Simulation summary

Crystal  Symmetry  Functional  Remark  Result
Mn2TaN3  Cmc21  r²SCAN  -  largest local moment 3.73 Bohr magnetons; saturation magnetic polarisation Js 0.00 T; FM stabilisation energy against the most favourable competing order -263 meV per magnetic atom
Ba3CaIr2O9  P63/mmc  r²SCAN  -  largest local moment 0.34 Bohr magnetons; saturation magnetic polarisation Js 0.00 T; absolute value of the spin polarization at EF 0.00 %; FM stabilisation energy against the most favourable competing order -12 meV per magnetic atom
rhombohedral gallium titanium oxide Ga2Ti3O8  R-3m, #166  r²SCAN  the magnetic order is undecided  largest local moment 0.23 Bohr magnetons; saturation magnetic polarisation Js 0.07 T; absolute value of the spin polarization at EF 99 %; FM stabilisation energy against the most favourable competing order 1 meV per magnetic atom
rhombohedral MoIn26P26Cl  R3m, #160  r2SCAN+rVV10  -  largest local moment 2.34 Bohr magnetons; saturation magnetic polarisation Js 0.00 T; absolute value of the spin polarization at EF 0.00 %; FM stabilisation energy against the most favourable competing order -35 meV per magnetic atom
triclinic LiBa15GdNi15O32  P1, #1  r2SCAN+U  -  largest local moment 6.85 Bohr magnetons; saturation magnetic polarisation Js 0.00 T; FM stabilisation energy against the most favourable competing order -1 meV per magnetic atom
orthorhombic neodymium ruthenium oxide NdRuO3  Pnma, #62  r²SCAN  4f moments left out  largest local moment 0.57 Bohr magnetons; saturation magnetic polarisation Js 0.00 T; FM stabilisation energy against the most favourable competing order -8 meV per magnetic atom
hexagonal cesium tantalum oxide CsTa3O6  P6_3/mcm, #193  r²SCAN  -  largest local moment 0.18 Bohr magnetons; saturation magnetic polarisation Js 0.00 T; FM stabilisation energy against the most favourable competing order -74 meV per magnetic atom
monoclinic Bi31TcAs16S32  Pm, #6  r2SCAN+rVV10  the magnetic order is undecided  largest local moment 1.26 Bohr magnetons; saturation magnetic polarisation Js 0.01 T; FM stabilisation energy against the most favourable competing order -1 meV per magnetic atom
monoclinic Mn-Os compound MnOs2  P2/m, #10  r²SCAN  -  largest local moment 3.29 Bohr magnetons; saturation magnetic polarisation Js 0.00 T; absolute value of the spin polarization at EF 0.00 %; FM stabilisation energy against the most favourable competing order -215 meV per magnetic atom
orthorhombic nickel tantalum oxide Ni3Ta7O20  Cmm2, #35  r²SCAN  the magnetic order is undecided  largest local moment 1.62 Bohr magnetons; saturation magnetic polarisation Js 0.17 T; absolute value of the spin polarization at EF 93 %; FM stabilisation energy against the most favourable competing order 0.0 meV per magnetic atom
triclinic Mg2FeRu3Os2Si8  P-1, #2  r2SCAN+rVV10  the magnetic order is undecided  largest local moment 0.43 Bohr magnetons; saturation magnetic polarisation Js 0.00 T; FM stabilisation energy against the most favourable competing order -1 meV per magnetic atom
hexagonal chromium nitride Cr3N4  P-6m2, #187  r²SCAN  -  largest local moment 1.83 Bohr magnetons; saturation magnetic polarisation Js 0.00 T; absolute value of the spin polarization at EF 0.00 %; FM stabilisation energy against the most favourable competing order -26 meV per magnetic atom
orthorhombic lanthanum zirconium nitride LaZr2N4  Pnma, #62  r²SCAN  -  largest local moment 0.31 Bohr magnetons; saturation magnetic polarisation Js 0.11 T; absolute value of the spin polarization at EF 51 %; FM stabilisation energy against the most favourable competing order 10 meV per magnetic atom
hexagonal Hf-Co-Ga compound HfCoGa  P-62m, #189  r²SCAN  the magnetic order is undecided  largest local moment 0.90 Bohr magnetons; saturation magnetic polarisation Js 0.07 T; absolute value of the spin polarization at EF 0.00 %; FM stabilisation energy against the most favourable competing order -19 meV per magnetic atom
Cu3W2O8  P-1  r²SCAN  the magnetic order is undecided  largest local moment 0.67 Bohr magnetons; saturation magnetic polarisation Js 0.08 T; FM stabilisation energy against the most favourable competing order 0.0 meV per magnetic atom
Ti4GaAs  P-6m2  r²SCAN  -  largest local moment 0.48 Bohr magnetons; saturation magnetic polarisation Js 0.00 T; absolute value of the spin polarization at EF 0.00 %; FM stabilisation energy against the most favourable competing order -11 meV per magnetic atom